## HfO2:Tb (Pca2₁, 12.5% cation-site substitution, 3.12% of O sites vacant for charge balance), stress-free, one Hf28Tb4O62 SQS, homogeneous ferroelectric reversal, oxygen shifting across the cation planes via the Pbcm phase
r2SCAN+rVV10 results
mean anion shift relative to the cation sublattice: 0.755 Å
mean effective charge of an anion over its switching displacement: -2.02 e

## polar orthorhombic (Pca21) ZrO2 with Sc on 6.25% of the cation sites and V on 6.25% of the cation sites, stress-free, one Zr28Sc2V2O64 SQS, homogeneous ferroelectric reversal, oxygen shifting across the cation planes via the Pbcm phase
r2SCAN+rVV10 results
mean anion shift relative to the cation sublattice: 0.816 Å
mean effective charge of an anion over its switching displacement: -2.05 e

## Pca2_1 HfO2:(Al,Gd) with 6.25% Al and 6.25% Gd on the cation sublattice and 3.12% charge-compensating V_O on the O sublattice, no applied stress, Hf28Al2Gd2O62 quasirandom supercell (one configuration), homogeneous reversal via polar-spacer layer interchange
r2SCAN+rVV10 results
remark: the polar phase is strongly distorted
mean anion shift relative to the cation sublattice: 0.360 Å
mean effective charge of an anion over its switching displacement: -1.97 e

## polar orthorhombic (Pca21) HfO2 with N on 3.12% of the anion sites and compensating vacancies on 1.56% of the O sites, (001) film at -2% biaxial strain, Hf32O61N2 cell, uniform polarization reversal with the polar and spacer layers swapping roles
r2SCAN+rVV10 results
mean anion shift relative to the cation sublattice: 0.577 Å
mean effective charge of an anion over its switching displacement: -2.05 e

## wurtzite GaN with 16.7% Zn and 16.7% Si on the cation sublattice, Ga32Zn8Si8N48 SQS (one configuration), (0001) film strained biaxially by 0%, homogeneous +P to -P or reverse switching through the layered hexagonal structure
r2SCAN+rVV10 results
mean anion shift relative to the cation sublattice: 1.269 Å
mean effective charge of an anion over its switching displacement: -2.97 e

## polar orthorhombic (Pca21) Hf0.5Zr0.5O2 with La on 12.5% of the cation sites and Mo on 6.25% of the cation sites, cell relaxed to zero stress, single Hf13Zr13La4Mo2O64 SQS, all units switched together via the tetragonal structure
r2SCAN+rVV10 results
mean anion shift relative to the cation sublattice: 0.452 Å
mean effective charge of an anion over its switching displacement: -1.95 e

## ZrO2:Ga (Pca2₁, 6.25% cation-site substitution, 1.56% of O sites vacant for charge balance), film orientation (001), biaxial strain +2%, one Zr30Ga2O63 SQS, switching path: uniform, via Pbcm, oxygen through the cation planes
r2SCAN+rVV10 results
mean anion shift relative to the cation sublattice: 0.800 Å
mean effective charge of an anion over its switching displacement: -2.06 e

## wurtzite AlN with 8.33% Li and 16.7% Ti on the cation sublattice, cell relaxed to zero stress, single Al36Ti8Li4N48 SQS, all units switched together via the layered hexagonal phase
r2SCAN+rVV10 results
mean anion shift relative to the cation sublattice: 1.133 Å
mean effective charge of an anion over its switching displacement: -3.03 e

## orthorhombic Pca2₁ Hf0.5Zr0.5O2, (101) layer under equibiaxial strain of +2%, one Hf16Zr16O64 special quasi-random cell, domain-wall-free switching with interchange of spacer and polar sublayers
r2SCAN+rVV10 results
mean anion shift relative to the cation sublattice: 0.532 Å
mean effective charge of an anion over its switching displacement: -1.93 e

## polar orthorhombic (Pca21) HfO2 with Tm on 6.25% of the cation sites and compensating vacancies on 1.56% of the O sites, stress-free, one quasi-random Hf30Tm2O63 cell, uniform polarization reversal with the polar and spacer layers swapping roles
r2SCAN+rVV10 results
mean anion shift relative to the cation sublattice: 0.543 Å
mean effective charge of an anion over its switching displacement: -1.94 e

## HfO2:Sc (Pca2₁, 6.25% cation-site substitution, 1.56% of O sites vacant for charge balance), (111) layer under equibiaxial strain of 0%, one Hf30Sc2O63 special quasi-random cell, domain-wall-free switching with interchange of spacer and polar sublayers
r2SCAN+rVV10 results
mean anion shift relative to the cation sublattice: 0.548 Å
mean effective charge of an anion over its switching displacement: -1.95 e

## Al,H-codoped polar orthorhombic ZrO2 (Pca2₁) with Al on 6.25% of cation sites and H on 3.12% of anion sites, cell relaxed to zero stress, single Zr30Al2O62H2 SQS, all units switched together via the tetragonal structure
r2SCAN+rVV10 results
mean anion shift relative to the cation sublattice: 0.511 Å
mean effective charge of an anion over its switching displacement: -1.96 e